Task: estimate the LAK on r²SCAN geometries result for a Zn atom (bonded to 4 O at 1.95 to 2.08 Å) in melt-quenched amorphous InGaZnO4 (quench rate 3 K/ps) (undefected host, quenched structure no. 8) (remark: such values missed their lab check; a learned potential made the glass).
Answer: electric quadrupole interaction constant C_Q(⁶⁷Zn) -16.0 MHz